First-principles data

ordered Ta0.75Nb0.25Ir (I4/mmm)
functional: DFT-PBE
calculated VBM–CBM gap: 0.00 eV

zinc-blende Si0.5Ge0.5
functional: HSEsol
calculated VBM–CBM gap: 1.08 eV
experimental value: Si0.5Ge0.5 (alloy, amorphous): optical gap = 1.45 eV (film, hydrogenated a-Si,Ge:H, about 50 at.% Ge, glow discharge, Tauc plot)

magnesium metastannate (R32), on the lattice of CdSnO3
functional: HSEsol
calculated VBM–CBM gap: 2.96 eV
experimental value: MgSnO3 (phase not stated): optical gap = 3.38 eV (film, direct allowed, spray-deposited from 1:1 Mg:Sn solution, annealed at 500 C, Tauc plot)

Ni4AgCuSn2 (R-3m), +0.8% uniaxial strain along [1-100]
functional: DFT-PBE
calculated VBM–CBM gap: 0.00 eV

GeSiO4 (Cmmm)
functional: GW (G₀W₀@PBE)
calculated VBM–CBM gap: 5.17 eV

TiSn3S2Se6 (P3m1), at 4.5 GPa
functional: PBE+D3(BJ)
calculated VBM–CBM gap: 0.00 eV

ordered AlAs0.875Sb0.125 (Pmm2)
functional: HSE06@PBE
calculated VBM–CBM gap: 1.67 eV

CrTiHfN3 (Imm2)
functional: DFT-PBEsol
calculated VBM–CBM gap: 0.00 eV

LaAg2 (Imma), +3% biaxial strain in the (010) plane, other dimensions held
functional: DFT-r2SCAN
calculated VBM–CBM gap: 0.00 eV

In3SbPAs (P3m1)
functional: DFT-HSE06
calculated VBM–CBM gap: 0.00 eV

ordered PtS1.5Se0.5, atomically thin sheet
functional: DFT-PBEsol
calculated VBM–CBM gap: 1.55 eV

InGaAlP3 (P3m1), -0.75% uniaxial strain along [1-100]
functional: r2SCAN+rVV10
calculated VBM–CBM gap: 1.35 eV

antimony sulfobromide (Pnma), -1.2% biaxial strain in the (100) plane
functional: PBE0@PBE
calculated VBM–CBM gap: 2.95 eV
experimental value: unstrained SbSBr (Pnma): band gap = 2.2 eV (single crystal, photoconductivity spectrum)

GeNBr, atomically thin sheet
functional: DFT-HSE06
calculated VBM–CBM gap: 2.62 eV

WTiO4 (Cmmm), +2% uniaxial strain along [001]
functional: LAK
calculated VBM–CBM gap: 0.00 eV

ordered Ge1.5Si1.5N4 (P-6), +1.5% biaxial strain in the (0001) plane
functional: PBE0@PBE
calculated VBM–CBM gap: 5.14 eV